Simulation summary

Q: What does r²SCAN-D4//ωB97X-D3(BJ) give for the gas-phase dissociation NbO(NH2) → NbO + NH2 (remark: not checked against measurements)?
A: The bond strength (BDE, 0 K) is 3.55 eV.

Q: What does PBE0-D3(BJ)//ωB97X-D3(BJ) give for the gas-phase dissociation AgCl(C2H4) → AgCl + C2H4 (remark: not checked against measurements)?
A: The bond strength (BDE, 0 K) is 1.17 eV.

Task: estimate the r²SCAN-D4//ωB97X-D3(BJ) result for the gas-phase dissociation GeH3(NEt2) → GeH3 + NEt2 (remark: not checked against measurements).
Answer: bond strength (BDE, 0 K) 2.65 eV

Q: What does ωB97M-V//ωB97X-D3(BJ) give for the gas-phase dissociation Ir(allyl)(CO) → Ir(CO) + allyl (remark: not checked against measurements)?
A: The bond strength (BDE, 0 K) is 2.88 eV.